2H-AlN, defect pair of a Li-for-Al substitution and a Ca-for-Al substitution, charge 0, spin 1/2, about C1 symmetry, nucleus: N with 1 N at 1.39 Å, 2 Al at 1.95 to 1.96 Å and 1 Li at 1.96 Å, 1.39 Å from the atom with the most spin | PBEsol on HSE06 geometries | isotropic ¹⁴N hyperfine coupling a: 7.88 MHz | axial ¹⁴N hyperfine coupling b (A∥ = a + 2b): 18.6 MHz | quadrupole coupling eQVzz/h of ¹⁴N: -4.05 MHz | net spin on the atom (in its Voronoi cell): 0.363 electrons
alpha-GaN, defect pair of a P-for-N substitution and a B-for-Ga substitution, charge +1, spin 1/2, about Cs symmetry, nucleus: N with 1 B at 1.57 Å and 3 Ga at 2.02 to 2.05 Å, 2.83 Å from the atom with the most spin, mean of 2 alike | DD-PBE0 on HSE06 geometries (remark: this charge is never the stable one) | isotropic ¹⁴N hyperfine coupling a: 9.75 MHz | axial ¹⁴N hyperfine coupling b (A∥ = a + 2b): 4.93 MHz | quadrupole coupling eQVzz/h of ¹⁴N: -0.94 MHz | net spin on the atom (in its Voronoi cell): 0.094 electrons